HSE12s run on (100) Ni₇Zn₃ surface in C2/m, no. 12, 12.4 Å slab (remark: doubtful: it includes the strain energy of another functional's geometry) finished: surface formation energy = 0.03 J/m2